Simulation summary

Crystal; Space group; System; Functional; Remark; Result
LiGa2AsTe2; I-4m2; bands: hse06, direction: fastest, kelvin: 300, field: 100, length: 50; ensemble Monte Carlo (on r2SCAN's valleys corrected by HSE06); -; "peak electron drift velocity 1.17 10⁷ cm/s; field E at which electron v_d reaches 90% of v_max 10 kV/cm; relative decrease in electron velocity between the peak-velocity field and twice that field 5 %; electron drift velocity v_d at E = 100 kV/cm 0.87 10⁷ cm/s; electron ⟨E⟩ at 100 kV/cm 0.505 eV; electron ⟨v⟩ over the first 50 nm travelled at F = 100 kV/cm 2.48 10⁷ cm/s"
LuBiO4; Cmmm; bands: hse06, direction: fastest, kelvin: 300, field: 300, length: 50; ensemble Monte Carlo (on r2SCAN's valleys corrected by HSE06); -; "peak electron drift velocity 2.48 10⁷ cm/s; field E at which electron v_d reaches 90% of v_max 140 kV/cm; relative decrease in electron velocity between the peak-velocity field and twice that field 17 %; electron drift velocity v_d at E = 300 kV/cm 2.29 10⁷ cm/s; electron ⟨E⟩ at 300 kV/cm 0.550 eV; electron ⟨v⟩ over the first 50 nm travelled at F = 300 kV/cm 2.83 10⁷ cm/s"
BeAl2Se4; I-4; bands: hse06, direction: fastest, kelvin: 300, field: 100, length: 50; ensemble Monte Carlo (on r2SCAN's valleys corrected by HSE06); -; "peak electron drift velocity 1.23 10⁷ cm/s; field E at which electron v_d reaches 90% of v_max 98 kV/cm; relative decrease in electron velocity between the peak-velocity field and twice that field 14 %; electron drift velocity v_d at E = 100 kV/cm 1.12 10⁷ cm/s; electron ⟨E⟩ at 100 kV/cm 0.111 eV; electron ⟨v⟩ over the first 50 nm travelled at F = 100 kV/cm 1.12 10⁷ cm/s"
ThS2; P-3m1; bands: hse06, direction: fastest, kelvin: 300, field: 100, length: 50; ensemble Monte Carlo (on r2SCAN's valleys corrected by HSE06); with imaginary phonons left out, still rising where the simulation ends; peak electron drift velocity 0.38 10⁷ cm/s
GaP; R3m; bands: hse06, direction: fastest, kelvin: 300, field: 100, length: 50; ensemble Monte Carlo (on r2SCAN's valleys corrected by HSE06); still rising where the simulation ends; peak electron drift velocity 0.82 10⁷ cm/s
AgHgCdInS4; I-4; bands: hse06, direction: fastest, kelvin: 300, field: 100, length: 50; ensemble Monte Carlo (on r2SCAN's valleys corrected by HSE06); -; "peak electron drift velocity 1.96 10⁷ cm/s; field E at which electron v_d reaches 90% of v_max 29 kV/cm; electron peak-velocity field 39 kV/cm; relative decrease in electron velocity between the peak-velocity field and twice that field 30 %; electron drift velocity v_d at E = 100 kV/cm 1.17 10⁷ cm/s; electron ⟨E⟩ at 100 kV/cm 1.075 eV"
MgInAlS4; R3m; bands: hse06, direction: fastest, kelvin: 300, field: 100, length: 50; ensemble Monte Carlo (on r2SCAN's valleys corrected by HSE06); -; "peak electron drift velocity 1.63 10⁷ cm/s; field E at which electron v_d reaches 90% of v_max 100 kV/cm; electron peak-velocity field 140 kV/cm; relative decrease in electron velocity between the peak-velocity field and twice that field 24 %; electron drift velocity v_d at E = 100 kV/cm 1.43 10⁷ cm/s; electron ⟨E⟩ at 100 kV/cm 0.112 eV"
Zn5GeAs2S4; P-4m2; bands: hse06, direction: fastest, kelvin: 300, field: 100, length: 50; ensemble Monte Carlo (on r2SCAN's valleys corrected by HSE06); -; "peak electron drift velocity 1.53 10⁷ cm/s; field E at which electron v_d reaches 90% of v_max 25 kV/cm; longitudinal electron mobility (∥ E, Monte Carlo) 950 cm² V⁻¹ s⁻¹"
SiSeS; Pmmn; bands: hse06, direction: fastest, kelvin: 300, field: 100, length: 50; ensemble Monte Carlo (on r2SCAN's valleys corrected by HSE06); -; "peak electron drift velocity 1.73 10⁷ cm/s; field E at which electron v_d reaches 90% of v_max 100 kV/cm; relative decrease in electron velocity between the peak-velocity field and twice that field 11 %; electron drift velocity v_d at E = 100 kV/cm 1.54 10⁷ cm/s; electron ⟨E⟩ at 100 kV/cm 0.119 eV; electron ⟨v⟩ over the first 50 nm travelled at F = 100 kV/cm 1.44 10⁷ cm/s"
AgHg2GaS4; I-42m; bands: hse06, direction: fastest, kelvin: 300, field: 100, length: 50; ensemble Monte Carlo (on r2SCAN's valleys corrected by HSE06); -; "peak electron drift velocity 1.92 10⁷ cm/s; field E at which electron v_d reaches 90% of v_max 28 kV/cm; electron peak-velocity field 36 kV/cm; relative decrease in electron velocity between the peak-velocity field and twice that field 29 %; electron drift velocity v_d at E = 100 kV/cm 1.13 10⁷ cm/s; electron ⟨E⟩ at 100 kV/cm 1.142 eV"
LiHgGaTe3; C2221; bands: hse06, direction: fastest, kelvin: 300, field: 100, length: 50; ensemble Monte Carlo (on r2SCAN's valleys corrected by HSE06); -; "peak electron drift velocity 0.98 10⁷ cm/s; field E at which electron v_d reaches 90% of v_max 14 kV/cm; electron peak-velocity field 19 kV/cm; relative decrease in electron velocity between the peak-velocity field and twice that field 30 %; electron drift velocity v_d at E = 100 kV/cm 0.47 10⁷ cm/s; electron ⟨E⟩ at 100 kV/cm 0.507 eV"
BeSiS3; I-42d; bands: hse06, direction: fastest, kelvin: 300, field: 20, length: 50; ensemble Monte Carlo (on r2SCAN's valleys corrected by HSE06); -; "peak electron drift velocity 1.01 10⁷ cm/s; field E at which electron v_d reaches 90% of v_max 66 kV/cm; relative decrease in electron velocity between the peak-velocity field and twice that field 12 %; electron drift velocity v_d at E = 20 kV/cm 0.53 10⁷ cm/s; electron ⟨E⟩ at 20 kV/cm 0.057 eV; electron ⟨v⟩ over the first 50 nm travelled at F = 20 kV/cm 0.45 10⁷ cm/s"
CuPt-ordered InGaP2; -; bands: hse06, direction: fastest, kelvin: 300, field: 20, length: 50; ensemble Monte Carlo (on r2SCAN's valleys corrected by HSE06); -; "peak electron drift velocity 2.21 10⁷ cm/s; field E at which electron v_d reaches 90% of v_max 11 kV/cm; electron peak-velocity field 16 kV/cm; relative decrease in electron velocity between the peak-velocity field and twice that field 26 %; electron drift velocity v_d at E = 20 kV/cm 2.10 10⁷ cm/s; electron ⟨E⟩ at 20 kV/cm 0.263 eV"
AgGa2AsS2; P-4m2; bands: hse06, direction: fastest, kelvin: 300, field: 100, length: 50; ensemble Monte Carlo (on r2SCAN's valleys corrected by HSE06); -; "peak electron drift velocity 1.88 10⁷ cm/s; field E at which electron v_d reaches 90% of v_max 17 kV/cm; electron peak-velocity field 24 kV/cm; relative decrease in electron velocity between the peak-velocity field and twice that field 28 %; electron drift velocity v_d at E = 100 kV/cm 0.94 10⁷ cm/s; electron ⟨E⟩ at 100 kV/cm 0.646 eV"
MgAl2Se4; I-4; bands: hse06, direction: fastest, kelvin: 300, field: 100, length: 50; ensemble Monte Carlo (on r2SCAN's valleys corrected by HSE06); -; "peak electron drift velocity 1.28 10⁷ cm/s; field E at which electron v_d reaches 90% of v_max 89 kV/cm; relative decrease in electron velocity between the peak-velocity field and twice that field 17 %; electron drift velocity v_d at E = 100 kV/cm 1.22 10⁷ cm/s; electron ⟨E⟩ at 100 kV/cm 0.106 eV; electron ⟨v⟩ over the first 50 nm travelled at F = 100 kV/cm 1.21 10⁷ cm/s"
chalcopyrite CdSnP2; I-42d; bands: hse06, direction: fastest, kelvin: 300, field: 20, length: 50; ensemble Monte Carlo (on r2SCAN's valleys corrected by HSE06); -; "peak electron drift velocity 2.41 10⁷ cm/s; relative decrease in electron velocity between the peak-velocity field and twice that field 31 %; electron drift velocity v_d at E = 20 kV/cm 1.59 10⁷ cm/s; electron ⟨v⟩ over the first 50 nm travelled at F = 20 kV/cm 2.38 10⁷ cm/s"